Calculated properties

| crystal | space group | method | result | experiment |
|---|---|---|---|---|
| Bi(SO4)F | Pnma | r2SCAN shifted to the HSE06 gap | index of refraction for a-polarized light (589 nm) 1.82; refractive index n along [010] at λ = 589 nm 1.83; n (E ∥ c, λ = 589 nm) 1.82 | - |
| GaNbP2O12S | Cc | r2SCAN shifted to the HSE06 gap | refractive index (589 nm, 5° from c) 1.75; refractive index n along [010] at λ = 589 nm 1.76; refractive index nearly perpendicular to (100) at a wavelength of 589 nm 1.79 | - |
| ScCe2Tl3S6 | C2/m | r2SCAN+rVV10 shifted to the HSE06 gap | index of refraction for a-polarized light (589 nm) 2.55; refractive index n along [010] at λ = 589 nm 2.56; index of refraction at 589 nm for light polarized perpendicular to the ab-plane 2.60 | - |
| NpGaCs2Br6 | C2/m | r2SCAN+rVV10 shifted to the HSE06 gap | refractive index n along [010] at λ = 589 nm 1.85; refractive index for 589 nm light polarised at an angle of 25° to the a-axis 1.85; refractive index (589 nm, 11° from c) 1.89 | - |
| C6H6N4O4 | P-1 | r2SCAN+rVV10 shifted to the HSE06 gap | refractive index n at 589 nm for polarisation normal to (100) 1.58; refractive index at 589 nm in a direction 5° from the b axis 2.23; refractive index at 589 nm for light polarized nearly perpendicular to the ab plane 3.11 | - |
| BiCdSrBaAs | Cmc2_1 | r2SCAN+rVV10 shifted to the HSE06 gap | index of refraction for a-polarized light (589 nm) 3.93; refractive index n along [010] at λ = 589 nm 3.81; n (E ∥ c, λ = 589 nm) 3.97 | - |
| SnZnAg2TeS3 | Cm | r2SCAN+rVV10 shifted to the HSE06 gap | refractive index n along [010] at λ = 589 nm 2.45; refractive index for 589 nm light polarised at an angle of 17° to the a-axis 2.92; refractive index (589 nm, 50° from c) 3.14 | - |
| CoCs2Se2 | Ibam | r2SCAN+rVV10 shifted to the HSE06 gap | index of refraction for a-polarized light (589 nm) 2.03; refractive index n along [010] at λ = 589 nm 2.03; n (E ∥ c, λ = 589 nm) 2.23 | - |
| MgPtNpO6 | P-31c | r2SCAN shifted to the HSE06 gap | ordinary-ray index of refraction at a wavelength of 589 nm 2.61; n (E ∥ c, λ = 589 nm) 2.23 | - |
| MgCuCsF6 | Imma | r2SCAN shifted to the HSE06 gap | index of refraction for a-polarized light (589 nm) 1.62; refractive index n along [010] at λ = 589 nm 1.69; n (E ∥ c, λ = 589 nm) 1.61 | - |
| MoWO6 | R3m | r2SCAN shifted to the HSE06 gap | ordinary-ray index of refraction at a wavelength of 589 nm 2.47; n (E ∥ c, λ = 589 nm) 2.19 | - |
| C18H14N2 | P2_1 | r2SCAN+rVV10 shifted to the HSE06 gap | refractive index for 589 nm light polarised at an angle of 6° to the a-axis 1.69; refractive index n along [010] at λ = 589 nm 1.98; refractive index at 589 nm for light polarized nearly perpendicular to the ab plane 2.55 | - |
| AgLaP2Se6 | P-31c | r2SCAN+rVV10 shifted to the HSE06 gap | ordinary-ray index of refraction at a wavelength of 589 nm 2.96; n (E ∥ c, λ = 589 nm) 2.61 | - |
| TiBi2O5 | Cmc2_1 | r2SCAN shifted to the HSE06 gap | index of refraction for a-polarized light (589 nm) 2.30; refractive index n along [010] at λ = 589 nm 2.28; n (E ∥ c, λ = 589 nm) 2.27 | - |
| Sc2Te3 (scandium(III) telluride) | P-31c | r2SCAN shifted to the HSE06 gap + spin-orbit coupling | ordinary-ray index of refraction at a wavelength of 589 nm 4.09; n (E ∥ c, λ = 589 nm) 3.21 | - |
| RbCs2OCl | Cmcm | r2SCAN+rVV10 shifted to the HSE06 gap | index of refraction for a-polarized light (589 nm) 1.82; refractive index n along [010] at λ = 589 nm 1.81; n (E ∥ c, λ = 589 nm) 1.75 | - |
| ZnBrF | P2_1/c | r2SCAN+rVV10 shifted to the HSE06 gap | refractive index n along [010] at λ = 589 nm 1.61; refractive index nearly perpendicular to (100) at a wavelength of 589 nm 1.67; refractive index (589 nm, 3° from c) 1.77 | - |
| CuRbHF6 | P1 | r2SCAN shifted to the HSE06 gap | refractive index (589 nm, 26° from c) 1.59; refractive index at 589 nm in a direction 52° from the b axis 1.76; refractive index for 589 nm light polarised at an angle of 42° to the a-axis 1.80 | - |
| C17H11NdO11 | P-1 | r2SCAN+rVV10 shifted to the HSE06 gap | refractive index at 589 nm in a direction 46° from the b axis 1.58; refractive index (589 nm, 34° from c) 1.96; refractive index for 589 nm light polarised at an angle of 37° to the a-axis 1.97 | - |
| C32H30O8S2 | P-1 | r2SCAN+rVV10 shifted to the HSE06 gap | refractive index (589 nm, 20° from c) 1.57; refractive index for 589 nm light polarised at an angle of 34° to the a-axis 1.63; refractive index at 589 nm in a direction 42° from the b axis 2.59 | - |
| CsAuPo | Pmma | r2SCAN+rVV10 shifted to the HSE06 gap | index of refraction for a-polarized light (589 nm) 4.06; refractive index n along [010] at λ = 589 nm 2.28; n (E ∥ c, λ = 589 nm) 3.80 | - |
| PdTl2F5 | P4/mmm | r2SCAN shifted to the HSE06 gap | ordinary-ray index of refraction at a wavelength of 589 nm 1.79; n (E ∥ c, λ = 589 nm) 2.83 | - |
| C22H40N6NiO2 | P-1 | r2SCAN+rVV10 shifted to the HSE06 gap | refractive index at 589 nm in a direction 34° from the b axis 1.61; refractive index (589 nm, 48° from c) 1.62; refractive index for 589 nm light polarised at an angle of 13° to the a-axis 1.70 | - |
| SnS2 (tin disulfide) | I-42d | r2SCAN+rVV10 shifted to the HSE06 gap | ordinary-ray index of refraction at a wavelength of 589 nm 2.55; n (E ∥ c, λ = 589 nm) 2.54 | SnS2 (P-3m1): refractive index = 2.85 (in the basal plane), refractive index = 2.16 (along c) |